First-principles data

CaNiGe (Pnma) | r2SCAN | atomic volume: 17.8 A^3/atom